First-principles data

Calculations on YbGd2In3 (P-3m1, trigonal) with GGA-PBEsol (remark: doubtful: the cell and its end members may not have kept one structure) yield a mixing enthalpy with respect to Pm-3m YbIn and Pm-3m GdIn of 3.163 meV atom⁻¹.